First-principles data

According to r2SCAN shifted to the HSE06 gap, Ga(SeH)Se [Pna21] has a direct absorption onset at α = 1 μm⁻¹ of 2.87 eV, a calculated blueshift of the absorption onset from the bandgap of 0.08 eV, a direct absorption onset at α = 10 μm⁻¹ of 3.50 eV, an α_dir(589 nm) of 0.00 per μm and a maximum theoretical PV efficiency for a 0.5-micrometer-thick absorber (direct absorption only) of 6.0 %.